Calculated properties

Hf18Si19 (space group Pmmn, #59) / DFT-r2SCAN / volume 16.8 Å³ per atom